Calculated properties

Calculations on PF2 on the Si-terminated IrSi(011) surface (axes b < a < c) with rev-vdW-DF2 yield a shortest bond from adsorbate P to surface Ir of 2.23 Å and a longest F-P bond length within the adsorbate of 1.60 Å.